DFT results

According to r²SCAN, an O atom (neighbours Ga at 1.95 Å (which has 5 O), Ga at 1.99 Å (6 O), In at 2.13 Å (6 O), Ga at 2.34 Å (5 O); 2.4 Å from the defect) at interstitial H (charge -1; as H on metal; nearest metals Ga at 1.7 Å, Ga at 1.9 Å, In at 3.3 Å, Ga at 3.4 Å and Ga at 3.4 Å) in non-crystalline In-Ga oxide of metal composition In:Ga = 1:2 (remark: such values missed their lab check; a learned potential made the glass; usually not the lowest form at this charge) has a ¹⁷O quadrupolar coupling constant C_Q of 1.69 MHz and an EFG asymmetry parameter η of 0.56.
At the LAK on r2SCAN geometries level, an O atom (bonded to 2 Ga; to 1 In and 2 Ga without the defect; 3.98 Å from the defect) at an O vacancy (charge +2; the missing O was bonded to 1 In and 2 Ga; nearest metals Ga at 1.9 Å, In at 2.2 Å, Ga at 2.3 Å, Ga at 3.2 Å and Ga at 3.3 Å) in non-crystalline In-Ga oxide of metal composition In:Ga = 1:5 (remark: such values missed their lab check; a learned potential made the glass) shows a ¹⁷O quadrupolar coupling constant C_Q of -5.33 MHz.
At the LAK on r2SCAN geometries level, an O atom (bonded to 2 Ga and 1 Zn; to 2 Ga and 2 Zn without the defect; 2.68 Å from the defect) at interstitial H (charge +1; as a hydroxyl; nearest metals Zn at 2.3 Å, Zn at 2.4 Å, Zn at 2.4 Å, Zn at 2.6 Å and Ga at 3.6 Å) in amorphous Ga-Zn oxide (Ga:Zn = 1:1) (remark: such values missed their lab check; a learned potential made the glass) shows a ¹⁷O quadrupolar coupling constant C_Q of 5.20 MHz.
At the r2SCAN with semicore states level, an O atom (bonded to 3 In and 2 Ga at 2.00 to 2.59 Å) in non-crystalline In-Ga oxide of metal composition In:Ga = 3:1 (melt-quench model no. 7, without defects) (remark: such values missed their lab check; a learned potential made the glass) shows a ¹⁷O quadrupolar coupling constant C_Q of 2.30 MHz.
According to LAK on r2SCAN geometries, an O atom (bonded to 3 In and 1 Ga; 3.43 Å from the defect) at interstitial H (charge +1; as a hydroxyl; nearest metals Ga at 2.5 Å, In at 2.7 Å, In at 2.7 Å, Ga at 2.8 Å and In at 3.1 Å) in non-crystalline In-Ga oxide of metal composition In:Ga = 1:1 (remark: such values missed their lab check; a learned potential made the glass; the sign means little, as η is near 1) has a ¹⁷O quadrupolar coupling constant C_Q of -2.09 MHz.
According to LAK on r2SCAN geometries, an O atom (bonded to 1 In and 3 Zn at 1.99 to 2.17 Å) in non-crystalline In-Zn oxide of metal composition In:Zn = 1:2 (melt-quench model no. 7, without defects) (remark: such values missed their lab check; a learned potential made the glass; the sign means little, as η is near 1) has a ¹⁷O quadrupolar coupling constant C_Q of -3.02 MHz.
At the r²SCAN level, an O atom (bonded to 2 Ga; 3.20 Å from the defect) at an O vacancy with one H 2.9 Å away (charge -1; as H on metal; the missing O was bonded to 3 Ga; the metals nearest to the vacant site are Ga at 1.5 Å, Ga at 1.6 Å, Ga at 2.1 Å, Ga at 3.1 Å and Ga at 3.5 Å) in amorphous Ga-Zn oxide (Ga:Zn = 5:1) (remark: such values missed their lab check; a learned potential made the glass; metals trap two of the electrons) shows a ¹⁷O quadrupolar coupling constant C_Q of 5.12 MHz and an EFG asymmetry parameter η of 0.60.
At the HSE06 on r2SCAN geometries level, an O atom (bonded to 3 In and 1 Zn; to 2 In and 1 Zn without the defect; 2.95 Å from the defect) at interstitial H (charge -1; as H on metal; nearest metals In at 1.8 Å, In at 1.9 Å, In at 3.0 Å, In at 3.4 Å and Zn at 3.7 Å) in amorphous In-Zn oxide (In:Zn = 2:1) (remark: such values missed their lab check; a learned potential made the glass; usually not the lowest form at this charge; includes a lasting rearrangement of the glass) shows a ¹⁷O quadrupolar coupling constant C_Q of -2.31 MHz.
At the LAK on r2SCAN geometries level, an O atom (bonded to 3 In and 1 Ga; 3.74 Å from the defect) at an O vacancy holding one H (charge -1; as H on metal; the missing O was bonded to 2 In and 1 Ga; nearest metals Ga at 1.5 Å, In at 2.0 Å, In at 2.6 Å, In at 3.2 Å and Ga at 3.2 Å) in non-crystalline In-Ga oxide of metal composition In:Ga = 2:1 (remark: such values missed their lab check; a learned potential made the glass; it may ionize in a larger cell; metals trap two of the electrons, and in HSE06 such forms are almost never as stable as charge +1; the sign means little, as η is near 1) shows a ¹⁷O quadrupolar coupling constant C_Q of 2.26 MHz.
According to HSE06 on r2SCAN geometries, an O atom (bonded to 2 Ga and 1 Zn; 2.94 Å from the defect) at an O vacancy (charge +2; the missing O was bonded to 1 In and 2 Ga; nearest metals In at 2.2 Å, Ga at 2.4 Å, Ga at 2.8 Å, Ga at 2.9 Å and Zn at 3.0 Å) in amorphous oxide with a metal composition of In:Ga:Zn = 1:3:2 (remark: such values missed their lab check; a learned potential made the glass) has a ¹⁷O quadrupolar coupling constant C_Q of 5.65 MHz.
At the r²SCAN level, an O atom (bonded to 1 In and 2 Zn; 1.90 Å from the defect) at interstitial H (charge +1; as a hydroxyl; nearest metals Zn at 2.3 Å, Zn at 2.3 Å, Zn at 2.6 Å, Zn at 2.9 Å and In at 3.0 Å) in amorphous In-Zn oxide (In:Zn = 1:1) (remark: such values missed their lab check; a learned potential made the glass) shows a ¹⁷O quadrupolar coupling constant C_Q of 4.28 MHz and an EFG asymmetry parameter η of 0.87.
At the r2SCAN with semicore states level, an O atom (bonded to 1 Ga and 3 Zn at 1.85 to 2.07 Å) in amorphous Ga-Zn oxide (Ga:Zn = 1:2) (defect-free, quenched sample 4) (remark: such values missed their lab check; a learned potential made the glass) shows a ¹⁷O quadrupolar coupling constant C_Q of 2.59 MHz.
At the r²SCAN level, an O atom (bonded to 2 In and 1 Ga; to 1 In and 2 Ga without the defect; 3.15 Å from the defect) at an O vacancy (charge 0; the missing O was bonded to 1 In and 2 Zn; nearest metals Zn at 1.9 Å, Zn at 2.0 Å, Ga at 2.7 Å, In at 2.7 Å and Zn at 3.5 Å) in amorphous oxide with a metal composition of In:Ga:Zn = 1:1:2 (remark: such values missed their lab check; a learned potential made the glass) shows a ¹⁷O quadrupolar coupling constant C_Q of 4.20 MHz and an EFG asymmetry parameter η of 0.41.
At the r²SCAN level, an O atom (bonded to 3 In and 1 Ga; 2.73 Å from the defect) at an O vacancy holding one H (charge +1; as H on metal; the missing O was bonded to 2 In, 1 Ga and 1 Zn; nearest metals Ga at 1.7 Å, In at 2.2 Å, In at 2.5 Å, Zn at 2.5 Å and Ga at 3.2 Å) in amorphous oxide with a metal composition of In:Ga:Zn = 2:1:3 (remark: such values missed their lab check; a learned potential made the glass) shows a ¹⁷O quadrupolar coupling constant C_Q of 3.85 MHz and an EFG asymmetry parameter η of 0.67.
At the r²SCAN level, an O atom (bonded to 1 In and 2 Zn; 3.85 Å from the defect) at an O vacancy (charge 0; the missing O was bonded to 3 In and 1 Zn; nearest metals Zn at 1.5 Å, In at 2.1 Å, In at 2.1 Å, In at 2.6 Å and In at 3.5 Å) in amorphous oxide with a metal composition of In:Ga:Zn = 2:1:1 (remark: such values missed their lab check; a learned potential made the glass; it may ionize in a larger cell) shows a ¹⁷O quadrupolar coupling constant C_Q of 3.10 MHz and an EFG asymmetry parameter η of 0.64.
According to LAK on r2SCAN geometries, an O atom (bonded to 1 In and 2 Zn; to 2 In and 2 Zn without the defect; 3.05 Å from the defect) at an O vacancy (charge 0; the missing O was bonded to 3 In and 1 Zn; nearest metals In at 1.8 Å, In at 2.0 Å, Zn at 2.5 Å, In at 2.7 Å and In at 3.5 Å) in non-crystalline In-Zn oxide of metal composition In:Zn = 1:3 (remark: such values missed their lab check; a learned potential made the glass; it may ionize in a larger cell) has a ¹⁷O quadrupolar coupling constant C_Q of -3.98 MHz.
According to r²SCAN, an O atom (bonded to 4 In; 3.38 Å from the defect) (the lower in coupling of 2 such) at interstitial H (charge +1; as a hydroxyl; nearest metals Zn at 2.4 Å, In at 2.6 Å, In at 2.7 Å, In at 3.0 Å and In at 3.1 Å) in non-crystalline In-Zn oxide of metal composition In:Zn = 5:1 (remark: such values missed their lab check; a learned potential made the glass) has a ¹⁷O quadrupolar coupling constant C_Q of -2.55 MHz and an EFG asymmetry parameter η of 0.21.
At the r²SCAN level, an O atom (bonded to 2 Ga and 1 Zn; 3.59 Å from the defect) at interstitial H (charge -1; as H on metal; nearest metals Ga at 1.7 Å, Zn at 1.9 Å, Zn at 2.6 Å, Ga at 3.1 Å and Ga at 3.3 Å) in amorphous oxide with a metal composition of In:Ga:Zn = 1:4:1 (remark: such values missed their lab check; a learned potential made the glass; usually not the lowest form at this charge) shows a ¹⁷O quadrupolar coupling constant C_Q of 4.74 MHz and an EFG asymmetry parameter η of 0.65.
According to LAK on r2SCAN geometries, an O atom (bonded to 2 Ga and 1 Zn at 1.83 to 1.97 Å) in amorphous oxide with a metal composition of In:Ga:Zn = 2:3:1 (melt-quench model no. 4, without defects) (remark: such values missed their lab check; a learned potential made the glass) has a ¹⁷O quadrupolar coupling constant C_Q of 3.98 MHz.
According to r2SCAN with semicore states, an O atom (bonded to 3 Ga at 1.82 to 1.93 Å) (the 2nd highest in coupling of 3 such) in amorphous Ga2O3 (defect-free, quenched sample 5) (remark: such values missed their lab check; a learned potential made the glass) has a ¹⁷O quadrupolar coupling constant C_Q of 5.37 MHz.
At the r2SCAN with semicore states level, an O atom (bonded to 2 In and 2 Zn at 1.95 to 2.21 Å) in amorphous In-Zn oxide (In:Zn = 1:5) (defect-free, quenched sample 6) (remark: such values missed their lab check; a learned potential made the glass; the sign means little, as η is near 1) shows a ¹⁷O quadrupolar coupling constant C_Q of -2.21 MHz.
According to r²SCAN, an O atom (bonded to 2 In and 2 Zn; 2.79 Å from the defect) at an O vacancy holding one H (charge +1; as H on metal; the missing O was bonded to 2 In and 2 Zn; nearest metals Zn at 1.8 Å, In at 2.2 Å, In at 2.2 Å, Zn at 2.9 Å and Zn at 3.5 Å) in amorphous oxide with a metal composition of In:Ga:Zn = 5:1:3 (remark: such values missed their lab check; a learned potential made the glass) has a ¹⁷O quadrupolar coupling constant C_Q of 4.02 MHz and an EFG asymmetry parameter η of 0.19.
According to LAK on r2SCAN geometries, an O atom (bonded to 1 In and 2 Ga; 3.56 Å from the defect) (the lower in coupling of 2 such) at an O vacancy holding two H (charge +2; as one H on metal and a hydroxyl; the missing O was bonded to 1 In, 1 Ga and 1 Zn; nearest metals Zn at 1.9 Å, Ga at 2.1 Å, In at 2.9 Å, Ga at 3.3 Å and Ga at 3.3 Å) in amorphous oxide with a metal composition of In:Ga:Zn = 1:2:1 (remark: such values missed their lab check; a learned potential made the glass; the sign means little, as η is near 1) has a ¹⁷O quadrupolar coupling constant C_Q of -3.49 MHz.
At the LAK on r2SCAN geometries level, an O atom (bonded to 2 In and 1 Ga; 3.18 Å from the defect) at an O vacancy with one H 3.2 Å away (charge -1; as H on metal; the missing O was bonded to 1 In, 1 Ga and 1 Zn; the metals nearest to the vacant site are In at 1.7 Å, In at 2.0 Å, In at 2.3 Å, Zn at 2.3 Å and Zn at 3.7 Å) in amorphous oxide with a metal composition of In:Ga:Zn = 5:1:6 (remark: such values missed their lab check; a learned potential made the glass; the structure isn't a minimum in HSE06; metals trap two of the electrons, and in HSE06 such forms are almost never as stable as charge +1) shows a ¹⁷O quadrupolar coupling constant C_Q of 3.46 MHz.